A (100)-oriented film of Cr5Mn (around 13 Å thick, {100} surface in the parent cubic setting, substitutional Ti on the outermost Cr sites) was studied in r²SCAN (remark: doubtful), where its net magnetic moment equals 0.08 μB per atom.

LiAgMn2Zr2S8 (space group Imm2) was studied in HSE06 (remark: not the ground state), where its net magnetic moment equals 0.57 μB per atom.

Within PBEsol, Ti3Au4Al (space group I4/mmm) is found to have a net magnetic moment of 0.23 μB per atom.

A (110)-oriented film of Fe4PtNi (~8 Å thick, indexed on the ordered crystal's axes, outermost Fe replaced by Ru) was studied in HSE06, where its net magnetic moment equals 1.42 μB per atom.

A (0001) film of Mn2Ga2Si (about 10 Å thick (on the ordered crystal's own axes), with Pb for the outermost Ga) was studied in HSE06, where its net magnetic moment equals 1.25 μB per atom.

Within HSE06, a (001)-oriented film of CrAl2 (thickness ~12 Å, Ga replacing the outermost Al atoms) is found to have a net magnetic moment of 1.15 μB per atom.

Y3Mn4Sn4 (space group Immm) was studied in HSEsol, where its net magnetic moment equals 1.50 μB per atom.

Fe2Rh6B(1 1 1) (space group Fm-3m) (thickness t = 4.5 Å) was studied in PBEsol, where its net magnetic moment equals 0.98 μB per atom.